Computed values

formula	theory	remark	barrier for exchange with a surface atom [eV]
lone W adatom on the Al-alloyed Cu(100) surface, with Al in 25% of top-layer sites	DFT (PBEsol)	not checked against measurements; the adatom is metastable, as it's lower once it enters or rearranges the surface; probably depends on the cell's size; functionals disagree on its spin; the added element's arrangement is assumed	0.323